According to GGA-PBEsol, Al2CoRh3Ni2 [Fmmm] has an average bond length from Rh to its 12 closest atoms of 2.637 angstrom.